{"compound": "Ga2PtZr2", "space_group": "#127", "method": "DFT (r2SCAN)", "calculated band gap [eV]": 0.0}
{"compound": "Ca3Cu6Sn5", "space_group": "#71", "method": "DFT (r2SCAN)", "interband ε2 (3 eV)": 12, "interband ε2 (5 eV)": 6.7}